Within transition-state theory on rev-vdW-DF2//r2SCAN+rVV10, bis(cyclopentadienyl)ruthenium adsorbed on a full inhibitor layer of (dimethylamino)trimethylsilane (bound by SiMe3(NMe2) + H* → SiC3H9* + C2H7N; 0.7 per nm²) on methylated a-SiO2 representing SiOCH, with surface densities of 2.8 nm⁻² for Si-CH3 and 1.4 nm⁻² for OH (1.45 nm² periodic slab model) (remark: not checked against measurements; one patch of a glass that a learned potential made; the slab may have a lower form; with estimated vibrations) is found to have an activation energy for molecular desorption from the Arrhenius equation at 250 °C of 0.45 eV, a 150 °C rate constant for desorption as the intact molecule, as log10(k/s⁻¹) of 11.0, a 250 °C rate constant for desorption as the intact molecule, as log10(k/s⁻¹) of 12.0 and a 350 °C rate constant for desorption as the intact molecule, as log10(k/s⁻¹) of 12.7.
Within optB88-vdW//rev-vdW-DF2, the H-transfer step from adsorbed (CH3)3CNH2 to the Mo(110) surface, (CH3)3CNH2* → (CH3)3CNH* + H* (remark: not checked against measurements) is found to have an energy change of the surface reaction, each species adsorbed on its own of -0.83 eV.
An In atom (with a share of the trapped electrons; neighbours O at 2.08, 2.09 and 2.17 Å; nearest metal Zn at 2.86 Å; 1.47 Å from the defect) at an O vacancy (charge 0; the missing O was bonded to 1 In, 1 Ga and 2 Zn; nearest metals In at 1.5 Å, Ga at 1.8 Å, Zn at 1.8 Å, Zn at 2.8 Å and Ga at 3.7 Å) in amorphous 2:1:1 indium-gallium-zinc oxide was studied in r2SCAN ΔSCF (remark: not checked against measurements; a learned potential made the glass), where its In 3d BE shift vs. mean In BE of the defect-free film equals -0.31 eV.
A phosphorus–gallium divacancy in zinc-blende GaP (F-43m, cubic) (charge +2, spin 1, about Cs symmetry, nucleus: P with 4 Ga at 2.36 to 2.37 Å, 3.89 Å from the atom with the most spin, mean of 2 alike) was studied in DD-PBE0 on HSE06 geometries, where its atomic spin population (Voronoi partitioning) equals 0.040 electrons.